Calculated properties

Task: estimate the r2SCAN+rVV10 result for F$_2$ adsorbed on Si$_{0.5}$Ge$_{0.5}$(100) terminated by OH at every dimer Si and H at every dimer Ge, on alternating sides of the row (coverage 0.82 per nm², reacted: split into 2 × F (on Si), 1 F-F bond opened) (remark: one random arrangement of the alloy).
Answer: closest bonding distance of adsorbate F to surface Si 1.59 angstrom